Calculated properties

Task: estimate the SevenNet-l3i5 (machine-learned potential) result for Sn4SSeTe2 (R3m) (at 3 GPa) (remark: without LO-TO splitting).
Answer: ω_max(Γ) 186 cm-1

Task: estimate the MACE-MPA-0 (machine-learned potential) result for BAl3N2P2 (P3m1) (remark: without LO-TO splitting).
Answer: ω_max(Γ) 1142 cm-1

Task: estimate the DFT-r2SCAN result for α-CuGaO2 (-0.5% (10-10) biaxial strain).
Answer: strain-induced change in total energy 0.721 meV atom⁻¹ and mean in-plane stress σ∥ (positive = tensile) -2.140 GPa

Q: What does rVV10 give for ZrPtS2Se2 (P-3m1)?
A: The C44 is 12.18 GPa and the isotropic Poisson ratio (VRH) is 0.252.